Co4 Pt1 Sc1 in F-43m
functional: r2SCAN+rVV10
V/N: 12.8 A^3/atom

Ag1 Cd1 Ge1 Na1 Se4 in I-4, ε_[100] = -0.5%, uniaxial
functional: HSE06
calculated electronic band gap: 1.84 eV

Cu1 Y1 Zn1 in C2/m
functional: r²SCAN
formation enthalpy: -0.35 eV atom⁻¹

ordered Cd0.75Hg0.25S0.75Se0.25 in P3m1
functional: LDA
V/N: 24.8 A^3/atom